Computed values

## Mn2HgTe3 (Imm2)
PET-OMat-S (machine-learned potential) results
remark: not the ground state; without LO-TO splitting
highest zone-center phonon frequency: 180 cm-1

## Al4P2AsSb (R3m)
r2SCAN+SOC results
remark: without LO-TO splitting
highest zone-center phonon frequency: 452 cm-1

## InGaNAs (#160)
PET-OMat-S (machine-learned potential) results
remark: without LO-TO splitting
highest zone-center phonon frequency: 520 cm-1

## Au5Sb (#155)
PW91 results
remark: without LO-TO splitting
highest zone-center phonon frequency: 144 cm-1

## chalcopyrite CuGaSe2, at 2 GPa
DFT (PBE) results
remark: without LO-TO splitting
highest zone-center phonon frequency: 251 cm-1
experiment: CuGaSe2 (chalcopyrite, I-42d) at ambient pressure: highest zone-centre phonon = 273 cm⁻¹ (single crystal, E mode, Raman)

## Ba3ZrPb2O9 (#123)
MACE-MPA-0 (machine-learned potential) results
remark: without LO-TO splitting
highest zone-center phonon frequency: 638 cm-1

## RbZn4As3 (#123), +1.5% biaxial strain in the (001) plane
PET-OMat-S (machine-learned potential) results
remark: without LO-TO splitting
highest zone-center phonon frequency: 205 cm-1

## Au3Cd (#221), at 3 GPa
DFT (PBE) results
remark: without LO-TO splitting
highest zone-center phonon frequency: 142 cm-1

## Fe2CoPt2Ni3 (#25)
EAM (force field) results
remark: without LO-TO splitting
highest zone-center phonon frequency: 289 cm-1

## ReO3 (P6322), -3% biaxial strain in the (0001) plane
DFT (PBE) results
remark: without LO-TO splitting
highest zone-center phonon frequency: 910 cm-1

## ordered LiTa0.5Nb0.5O3 (#123)
MACE-MPA-0+D3(BJ) (machine-learned potential) results
remark: without LO-TO splitting
highest zone-center phonon frequency: 914 cm-1

## MoC2 (P6222)
DFT (PBE) results
remark: without LO-TO splitting
highest zone-center phonon frequency: 678 cm-1